Q: What does HSE06 on r2SCAN geometries give for an O atom (bonded to 4 In; 1.71 Å from the defect) at an O vacancy holding one H (charge -1; as H on metal; the missing O was bonded to 4 In; nearest metals In at 1.7 Å, In at 2.2 Å, In at 2.3 Å, In at 2.6 Å and In at 3.7 Å) in amorphous In-Ga-Zn oxide (In:Ga:Zn = 5:1:6) (remark: such values missed their lab check; a learned potential made the glass; it may ionize in a larger cell; metals trap two of the electrons, and in HSE06 such forms are almost never as stable as charge +1; the sign means little, as η is near 1)?
A: The ¹⁷O C_Q is -2.29 MHz.

Task: estimate the rev-vdW-DF2//r2SCAN+rVV10 result for the reaction [C7H5O2]* + Ru(tmm)(CO)3 → [C7H5O2]Ru(tmm)(CO)2* + CO (Ru(tmm)(CO)3 = tricarbonyl(trimethylenemethane)ruthenium) at a full inhibitor layer of benzoic acid (bound by PhCOOH + OH* → C7H5O2* + H2O; 0.7 per nm²) on methylated amorphous SiO2 (a model of SiOCH), with 2.8 Si-CH3 and 1.4 OH per nm² (1.45 nm² cell) (remark: not checked against measurements; an unconfirmed saddle; one patch of a glass that a learned potential made; the slab may have a lower form).
Answer: apparent barrier (transition state vs. separated reactants) 1.36 eV and activation energy from the adsorbed state 1.91 eV

Task: estimate the HSE06 ΔSCF on r2SCAN geometries result for an O atom (neighbours Zn at 1.95 Å (which has 4 O), In at 2.06 Å (5 O), In at 2.16 Å (5 O), In at 2.64 Å (6 O)) in amorphous mixed oxide of indium, gallium and zinc in the atomic proportions 2:1:2 (defect-free, quenched sample 4) (remark: not checked against measurements; a learned potential made the glass).
Answer: O 1s core-level shift (CLS) from the mean O binding energy in the pristine film 0.14 eV

Q: What does r2SCAN+rVV10//rev-vdW-DF2 give for an adlayer of CH3C on Rh(211) (1.07 nm² cell) (remark: the slab's lower magnetic state isn't used)?
A: The mean energy of formation per adsorbate from CH4(g) and H2(g) at 0.9 per nm² is 1.00 eV, the mean energy of formation per adsorbate from CH4(g) and H2(g) at 2.8 per nm² is 0.99 eV, the mean energy of formation per adsorbate from CH4(g) and H2(g) at 3.7 per nm² is 1.02 eV, the mean energy of formation per adsorbate from CH4(g) and H2(g) at 5.6 per nm² is 1.09 eV, the mean energy of formation per adsorbate from CH4(g) and H2(g) at 7.5 per nm² is 1.20 eV and the mean energy of formation per adsorbate from CH4(g) and H2(g) at 8.4 per nm² is 1.34 eV.

Q: What does HSE06 give for a vanadium atom occupying a Ga lattice site in zincblende gallium arsenide (net spin 2 μB at charge 0 and 3 μB at charge -1) (remark: from an extrapolated curve; such barriers missed their lab check, and real ones can be far lower)?
A: The classical barrier for electron capture at charge state 0 (configuration-coordinate diagram) is 0.00 eV.

Q: What does RPBE//rev-vdW-DF2 give for the reaction MoOCl4* + Si* → MoOCl3* + SiCl* on Si-terminated hexagonal MoSi2(10-11) (remark: this method puts whole depositions too far uphill)?
A: The surface reaction energy ΔE, each adsorbate in its own cell is -0.74 eV.

Q: What does ωB97M-V//r2SCAN+rVV10 give for the reaction MoF5* + H2 → MoHF4* + HF on amorphous Ta2O5 with 4.7 OH per square nanometre, following O-H* + MoF6 → O-MoF5* + HF (1.27 nm² cell) (remark: not checked against measurements; a lower path may exist; one patch of a glass that a learned potential made; the precursor's own reaction is doubtful; the slab has a lower form)?
A: The activation energy from the adsorbed state is 1.49 eV and the apparent barrier (transition state vs. separated reactants) is 1.40 eV.

Q: What does r2SCAN+rVV10 give for one Pt atom on free-standing graphene with a six-atom hole (one ring) whose 6 rim atoms are replaced by O (where it lands, in a periodic sheet of 66 atoms)?
A: The work function of the atom-bearing side is 4.13 eV.

Q: What does B3LYP-D4/C-PCM give for the aqueous cleavage of the Si-O bond of Si(CH(CH3)2)(OH)2-OSiH3 (a cluster model of a low-k film or a silane's monolayer) by water (helped by H3PO4) (3 further explicit waters, etchant at 1 mol/L, associative path) (remark: this method missed its lab check)?
A: The free energy difference at 25 °C between the two points that fix the ωB97M-V barrier (upper minus lower) is 100.3 kJ mol⁻¹.

Q: What does r2SCAN give for brittle cleavage parallel to the (311) crystallographic plane of copper (Cu) (Fm-3m) (cut between atomic planes 1.08 Å apart)?
A: The unrelaxed E_sep (opening δ = 0.15 Å) is 0.104 J/m2, the unrelaxed E_sep (opening δ = 0.3 Å) is 0.347 J/m2, the unrelaxed E_sep (opening δ = 0.45 Å) is 0.662 J/m2, the unrelaxed E_sep (opening δ = 0.6 Å) is 1.001 J/m2, the unrelaxed E_sep (opening δ = 0.8 Å) is 1.447 J/m2 and the unrelaxed E_sep (opening δ = 1.05 Å) is 1.954 J/m2.

Q: What does HSE06 give for a Zr atom occupying a Hf lattice site in m-hafnia (charge -1, spin 1/2, about C1 symmetry)?
A: The spin population summed over all Hf atoms is 0.24 electrons, the spin population summed over all O atoms is 0.32 electrons and the spin population summed over all Zr atoms is 0.44 electrons.

Task: estimate the HSE06+rVV10 on r2SCAN+rVV10 geometries result for one Ir atom on free-standing pristine monolayer 1H-WSe2, at 4% biaxial tension (where it lands, in a periodic sheet of 81 atoms).
Answer: ε_HOMO relative to E_vac on the atom's side -5.37 eV and lowest unoccupied molecular orbital (LUMO) energy with respect to the vacuum on the atom's side of the sheet -4.29 eV

Q: What does r2SCAN-D4//ωB97X-D3(BJ) give for the gas-phase diatomic LuI dissociating to Lu + I (remark: not checked against measurements; includes a large, rough spin-orbit shift; an atom's spin-orbit lowering may be too small)?
A: The bond dissociation energy D_0 is 3.84 eV.

Q: What does HSE06 give for CH_N defect in free-standing single-layer h-BN (remark: a lower bound, as the guest's own compounds aren't counted; not checked against measurements)?
A: The zero-charge formation energy under boron-rich conditions, with carbon from graphite and hydrogen from H2 gas is -0.02 eV and the zero-charge formation energy under nitrogen-rich conditions, with carbon from graphite and hydrogen from H2 gas is 2.65 eV.

Task: estimate the LAK on r2SCAN geometries result for a Zn atom (bonded to 5 O and 1 H; to 6 O without the defect; 2.02 Å from the defect) at an O vacancy holding one H (charge -1; as H on metal; the missing O was bonded to 1 In, 2 Ga and 1 Zn; nearest metals Ga at 2.0 Å, Zn at 2.0 Å, Ga at 2.2 Å, In at 2.4 Å and Zn at 3.3 Å) in amorphous InGaZnO4 (remark: such values missed their lab check; a learned potential made the glass; it may ionize in a larger cell; metals trap two of the electrons, and in HSE06 such forms are almost never as stable as charge +1).
Answer: ⁶⁷Zn NQCC (C_Q) -11.4 MHz

Task: estimate the transition-state theory on rev-vdW-DF2//r2SCAN+rVV10 result for the reaction [C2H5O]* + Mo(CO)6 → [C2H5O]Mo(CO)5* + CO at a full inhibitor layer of ethanol (bound by EtOH → C2H5O* + ½ H2; 6.7 per nm²) on clean (110) surface of tungsten (1.48 nm² cell, gas at 10 Pa) (remark: not checked against measurements; from a constrained structure, not a true saddle; with estimated vibrations).
Answer: log k (base 10, k in s⁻¹) for the surface reaction from the adsorbed state at 250 °C -36.7

Q: What does HSE06-D3(BJ)//r2SCAN+rVV10 give for the reaction GaCl2* + F* + SiCl4(g) → GaCl3* + SiFCl3(g) at the added Ga atom (originally bonded to 6 F) on GaF3 (01-12) with one GaF3 unit added (2.01 nm² cell) (remark: not checked against measurements)?
A: The ligand-uptake reaction energy is -0.60 eV.

Q: What does ωB97M-V//ωB97X-D3(BJ) give for gaseous InFBr2 (name: dibromofluoroindium) (remark: not checked against measurements)?
A: The VIE is 11.16 eV, the adiabatic ionization energy is 10.62 eV, the vertical electron affinity is 1.22 eV, the adiabatic electron affinity EA_ad is 2.42 eV and the anion VDE is 3.42 eV.

Q: What does dielectric-dependent range-separated hybrid r2SCAN give for substitutional Bi on the Te site in freestanding 2H-MoTe2 monolayer (remark: such values missed their lab check)?
A: The charge-state transition level (0/+) referenced to the VBM is 0.21 eV, the charge-state transition level (0/+) under the CBM is 1.69 eV, the charge-state transition energy E(+1/0) on the absolute vacuum scale is -5.19 eV, the charge-state transition level (-/0) referenced to the VBM is 0.82 eV, the charge-state transition level (-/0) under the CBM is 1.08 eV and the charge-state transition energy E(0/-1) on the absolute vacuum scale is -4.58 eV.

Q: What does r2SCAN give for interstitial H near the Al2O3/Si(001) interface (1.5 Å into the amorphous Al2O3 from interface 2, the lower (001) face of Si against Al2O3, bonded to 1 O at charge +1, bonded to 1 Si at charge -1) (remark: one site in one model; its depth differs with its charge; the same calculation in HSE06 missed its lab check)?
A: The E(+1/-1) − E_V, with E_V of Si is 0.63 eV.

Q: What does transition-state theory with Eckart tunneling on CCSD(T)//ωB97X-D3(BJ) give for the reaction of InCl3 with SiH2Cl2 to form In(SiHCl2)Cl2 and HCl in the gas phase (remark: not checked against measurements; its basis overbinds saddles with such heavy atoms, so the barrier is probably too low)?
A: The log10 rate constant (cm3 molecule-1 s-1, 100 °C, high-P limit) is -35.6, the log10 rate constant (cm3 molecule-1 s-1, 200 °C, high-P limit) is -31.2, the log10 rate constant (cm3 molecule-1 s-1, 300 °C, high-P limit) is -28.2 and the log10 rate constant (cm3 molecule-1 s-1, 400 °C, high-P limit) is -26.1.

Q: What does r2SCAN give for TiSi2 (Fddd) (C54 structure, axes b < a < c, in shear on (011) along [01-1], other stresses relaxed) (remark: past the first instability in r2SCAN)?
A: The Cauchy shear stress at 21% shear strain is 21.8 GPa, the Cauchy shear stress at 24.5% shear strain is 22.6 GPa, the Cauchy shear stress at 28% shear strain is 22.4 GPa and the Cauchy shear stress at 31.5% shear strain is 21.8 GPa.

Task: estimate the HSE06 (relaxed in HSE06) result for one F atom replacing one O atom in a-In2O3 (at an O site originally bonded to In at 2.12 Å, In at 2.15 Å, In at 2.17 Å, In at 2.47 Å, Fermi level at the conduction band minimum, against ½F2 and ½O2) (remark: a learned potential made the glass; not checked against measurements; one site in one model).
Answer: E_f (q = +1) -1.59 eV

Task: estimate the HSE06 result for the Si self-interstitial in β-silicon nitride (net spin 1 μB at charge -3 and 0 μB at charge -4, in a metastable form at charge -3) (remark: an unsure charge correction; such energies were too low in their lab check).
Answer: vertical defect-to-conduction-band transition energy, initial charge -4 1.86 eV and E_em for hole capture at q = -4 (vertical, if radiative) 3.91 eV

Q: What does r2SCAN ΔSCF on r2SCAN+rVV10 geometries give for a C atom (in C7H7O; bonded to H and 2 C; one of 5 alike) of reacted benzaldehyde (turned into C7H7O (with H from the slab, on Si)) on H:Si0.5Ge0.5(100)-(2×1) with both atoms of every dimer singly H-terminated (coverage 0.82 per nm²) (remark: its lab check passed, but had no case like this; one random arrangement of the alloy; other products may be lower)?
A: The C 1s binding energy (referenced to the vacuum level of the adsorbate-free surface, calibrated to one measured line) is 289.21 eV.

Q: What does HISS give for V_O with 2 N substituting for 2 adjacent O, near the amorphous Al2O3/amorphous InGaZnO4 interface (0.7 Å into the amorphous InGaZnO4 from interface 2) (remark: one site in one model; shallow levels aren't counted; the defect moves or rebonds away from this site; includes a wider rearrangement of the stack)?
A: The lowest-formation-energy charge state with the Fermi level at the valence band edge of amorphous InGaZnO4 is 4 e and the stable defect charge for the Fermi level at the bottom of the conduction band of amorphous InGaZnO4 is 0.00 e.

Q: What does rev-vdW-DF2 give for the CH3CHOH adsorbate on Ru(0001)?
A: The internal O-H bond length of the adsorbate is 0.98 Å.

Task: estimate the r2SCAN result for an In atom (bonded to 6 O at 2.09 to 2.45 Å) in amorphous In-Ga-Zn oxide (In:Ga:Zn = 4:2:3) (defect-free, quenched sample 2) (remark: such values missed their lab check, which had only other elements; a learned potential made the glass).
Answer: ¹¹⁵In nuclear quadrupole coupling constant (C_Q) 203 MHz and asymmetry parameter η of the electric field gradient tensor 0.71

Task: estimate the r2SCAN+rVV10 result for a zero-bias MIM junction of FE Hf0.5Zr0.5O2(001) (Pca2_1) with Mo(110) on both sides (8 cation planes thick, ordered alloy, bcc Mo strained to fit the film, abrupt single-domain model, polarization counted from cubic fluorite, polarized from bottom to top, with one O vacancy between cation planes 5 and 6 from the bottom, on a site that is fourfold in the bulk, one per 79 Å², neutral cell, planes counted from the interface that the polarization points away from) (remark: not checked against measurements).
Answer: LDOS at E_F (cation plane 7) 0.0085 per eV per cation and LDOS at E_F (cation plane 8) 0.16 per eV per cation

Q: What does r2SCAN+rVV10 give for MoOCl4 adsorbed on a full inhibitor layer of butanal (bound by butanal → C4H7O* + ½ H2; 5.9 per nm²) on clean (110) surface of molybdenum (1.54 nm² cell) (remark: the adsorbed precursor is ionized, so this holds only at about one per cell)?
A: The minimum interatomic distance between Cl of the adsorbed molecule and H of the inhibitor layer is 2.67 Å, the height of the precursor Mo atom above the topmost heavy atom of the undisturbed layer is 1.4 Å and the net QTAIM (Bader) charge of the adsorbed species is -0.86 e.

Q: What does RPBE//r2SCAN+rVV10 give for the etch step (*Si)(*SiH)SiF2 + HCl(g) → (*SiH)SiClF2 + *SiH (HCl breaking the Si-Si back bond; once the site has reacted with 1 HF) on H-terminated Si(110) (one H per surface Si atom) (1.25 nm² cell) (remark: r2SCAN+rVV10 missed its lab check on barriers)?
A: The activation barrier relative to the adsorbed reactants is 2.08 eV, the E(TS) − E(separated reactants) is 2.10 eV and the E_a (reverse) is 3.39 eV.

Q: What does r2SCAN + Boltzmann transport with a constant mean free path give for L12 Ag3Mg (Pm-3m) (r2SCAN structure) (remark: this method missed its lab check; the bands' parts of the mean Hall coefficient nearly cancel, so unequal scattering could change even its sign)?
A: The single-band carrier concentration at 295 K from the absolute value of the mean R_H is 19.5 ×10²² cm⁻³ and the μ_Hall/ℓ (T = 295 K, MFP ℓ in nm) is 0.372 cm²/(V s).